DFT results

HISS gives the Si dangling bond with one O and two C back-bonds close to the interface between a SiO2 overlayer and 3C-SiC(001) (0.8 Å into the 3C-SiC from interface 1, total charge +1, reaction: Si-H + H on an anion → bare Si + H2) (remark: one path at one site in one model; a higher saddle may be missing; the same calculation in HSE06 missed its lab check) an energy of the transition state relative to the neutral dangling bond alone, H2 in the gas and a hole at the valence edge of 3C-SiC of -0.97 eV.